crystal  system  functional  remark  standard deviation of the complete electron paramagnetic resonance line shape from hyperfine coupling to indium, gallium and hydrogen nuclei [mT]  residual In, Ga and H hyperfine-induced ESR width without the dominant nucleus (SD of the full spectrum about its centre) [mT]  PR_spin (fraction of cell, ≈170 atoms)
a-InGaZnO4 model prepared by cooling at 270 K/ps  O vacancy (charge +1; the missing O was bonded to 2 In, 1 Ga and 1 Zn; nearest metals In at 1.9 Å, Zn at 2.3 Å, In at 2.8 Å, Ga at 3.3 Å and Ga at 3.4 Å)  LAK on r2SCAN geometries  not checked against measurements; a learned potential made the glass; it may ionize in a larger cell; this form is never the stable one in HSE06  475.5  21.4  0.036